{"formula": "gaseous Hf(Si(OSiH3)3)(CH3O)2Cp", "xc": "ωB97X-D3(BJ)", "magnitude of the dipole moment [D]": 4.64}
{"formula": "gaseous Zn(OEt)", "case": "name: ethoxozinc", "xc": "ωB97M-V without VV10//ωB97X-D3(BJ)", "permanent electric dipole moment [D]": 1.52}
{"formula": "gaseous Ir(PMe3)", "case": "name: (trimethylphosphine)iridium", "xc": "ωB97M-V without VV10//ωB97X-D3(BJ)", "permanent electric dipole moment [D]": 2.07}
{"formula": "isolated system of one neutral nickel atom and one neutral xenon atom", "case": "lowest-energy state found, μ > 0 for Xe(δ+) polarity", "xc": "scalar-relativistic r2SCAN", "μ(R = 0.3 Å) [D]": -0.85, "μ(R = 0.35 Å) [D]": 0.44, "μ(R = 0.4 Å) [D]": -0.92, "μ(R = 0.45 Å) [D]": -0.18, "μ(R = 0.5 Å) [D]": -0.40, "μ(R = 0.6 Å) [D]": -0.91}
{"formula": "gaseous SiH3(nBu)", "xc": "PBE0-D3(BJ)", "total dipole moment [D]": 0.98, "HOMO energy level [eV]": -8.36, "calculated HOMO-LUMO separation [eV]": 8.18, "zero-point energy (ZPE) [kJ/mol]": 385.5, "standard absolute molar entropy, 298 K [J/(mol K)]": 358, "harmonic wavenumber of the strongest infrared band [1/cm]": 2207}
{"formula": "isolated system of one neutral cadmium atom and one neutral iridium atom", "case": "lowest-energy state found, μ > 0 for Ir(δ+) polarity", "xc": "scalar-relativistic r2SCAN", "μ(R = 1.5 Å) [D]": 0.54, "μ(R = 1.6 Å) [D]": 0.04, "μ(R = 1.8 Å) [D]": -1.05, "μ(R = 2 Å) [D]": -1.96, "μ(R = 2.2 Å) [D]": -0.34, "μ(R = 2.4 Å) [D]": -0.64}
{"formula": "isolated system of one neutral chlorine atom and one neutral platinum atom", "case": "lowest-energy state found, μ > 0 for Pt(δ+) polarity", "xc": "scalar-relativistic r2SCAN", "μ(R = 0.7 Å) [D]": -1.10, "μ(R = 0.8 Å) [D]": 0.47, "μ(R = 0.9 Å) [D]": 1.19, "μ(R = 1 Å) [D]": 0.30, "μ(R = 1.1 Å) [D]": 0.94, "μ(R = 1.2 Å) [D]": 1.23}
{"formula": "gaseous TiH(OiPr)3", "xc": "PBE0-D3(BJ)", "total dipole moment [D]": 3.16, "HOMO energy level [eV]": -7.63, "calculated HOMO-LUMO separation [eV]": 7.00, "zero-point energy (ZPE) [kJ/mol]": 791.2, "standard absolute molar entropy, 298 K [J/(mol K)]": 595, "harmonic wavenumber of the strongest infrared band [1/cm]": 1176}